Calculated properties

With PET-MAD-S 1.6 (machine-learned potential), we obtain for an atomically thin sheet of TiSnW₂S₄Se₄ an energy of mixing from TiWS2Se2 and SnWS2Se2 as such sheets of 13.56 meV/atom.